monoclinic Ga₂O₃, hafnium incorporated on the gallium sublattice complexed with magnesium incorporated on the gallium sublattice, charge 0, on the Ga site with 6 O at 1.94 to 2.07 Å, atom: Mg with 6 O at 1.99 to 2.19 Å, part of the defect by PBEsol ΔSCF on r2SCAN geometries (remark: such values missed their lab check, which had only other elements; the frozen core may make Mg's shifts 10 to 20% too large) => Mg 2p core-level shift with respect to Mg_Ga in the -1 charge state 0.53 eV
α-Al₂O₃, carbon incorporated on the oxygen sublattice complexed with magnesium incorporated on the aluminum sublattice, charge +1, atom: Mg with 5 O at 1.88 to 2.16 Å and 1 C at 2.13 Å, part of the defect by HSE06 ΔSCF on r2SCAN geometries (remark: such values missed their lab check, which had only other elements; the frozen core may make Mg's shifts 10 to 20% too large) => Mg 2p core-level shift with respect to Mg_Al in the -1 charge state 1.04 eV
MgO (Fm-3m), Au on Mg's site, charge -1, atom: Mg with 6 O at 1.93 to 2.12 Å, 4.3 Å from the defect by r2SCAN ΔSCF (remark: such values missed their lab check, which had only other elements; the frozen core may make Mg's shifts 10 to 20% too large) => Mg 2p binding energy shift with respect to the pristine bulk -0.74 eV, initial-state Mg 2p binding-energy shift with respect to the pristine crystal -0.64 eV, final-state contribution to the Mg 2p core-level shift relative to the perfect crystal -0.10 eV